At the PBEsol level, wurtzite GaN with Gd on 16.7% of the cation sites ((0001) film at -1% biaxial strain, one quasi-random Ga40Gd8N48 cell, single domain) (remark: not checked against measurements) shows a C11 of 279 GPa, a C12 of 134 GPa, a C13 of 112 GPa, a C33 of 287 GPa and a C44 of 66 GPa.
At the PBEsol level, ZrO2, polar orthorhombic phase (Pca21) (single-domain (111) epitaxial film at -1% in-plane biaxial strain, 1 ∥ long axis, 3 ∥ polarization defined relative to the fluorite phase) (remark: not checked against measurements) shows a C11 of 393 GPa, a C22 of 382 GPa, a C33 of 364 GPa, a C23 of 130 GPa, a C13 of 124 GPa and a C12 of 162 GPa.